DFT results

Q: What does PBEsol give for CoPtB (#46)?
A: The density of states N(E) averaged over approximately E_F ± 0.2 eV is 0.856 states/eV per atom, the spin polarisation near the Fermi level is -37.82 % and the largest atomic spin magnetic moment is 0.615 μB.

Q: What does PBEsol give for zinc-blende GeC (F-43m) (+2% biaxial strain in the (001) plane)?
A: The harmonic mean of the directional hole effective masses is 0.339 mₑ, the energy relative to the unstrained structure is 10.11 meV/atom and the average of the two in-plane principal stresses (tension taken as positive) is 6.728 GPa.

Q: What does Tersoff (force field) give for GeSi7 (#160) (biaxially strained by +2% in the (0001) plane, cell otherwise fixed)?
A: The energy relative to the unstrained structure is 11.44 meV/atom and the average of the two in-plane principal stresses (tension taken as positive) is 4.329 GPa.

Task: estimate the vdW-DF result for ScGa5Al2O12 (R3).
Answer: harmonic mean of the directional hole effective masses 2.323 mₑ

Q: What does HSE06 give for HfSSe (#10)?
A: The calculated VBM–CBM gap is 1.17 eV.

Q: What does PBE give for TiVO4 (#119) (ε_[001] = -0.5%, uniaxial)?
A: The unit cell dimension a is 3.775 Å, the unit-cell parameter c is 9.515 Å, the D_calc is 3.987 g/cm³, the mean nearest-neighbor separation is 1.929 Å, the distance from vanadium to the closest atom in its first coordination shell is 1.922 Å and the largest V–ligand distance in the first coordination shell is 1.948 Å.

Q: What does PBE give for Na2Pd3Ni3Ge4 (P6/mmm) (-1% uniaxial strain along [0001])?
A: The unit cell dimension a is 5.588 Å, the unit-cell parameter c is 7.444 Å, the D_calc is 6.861 g/cm³, the mean nearest-neighbor separation is 2.563 Å, the distance from germanium to the closest atom in its first coordination shell is 2.380 Å and the largest Ge–ligand distance in the first coordination shell is 2.548 Å.

Q: What does PBEsol give for TaCr2 (Fd-3m)?
A: The calculated VBM–CBM gap is 0.00 eV.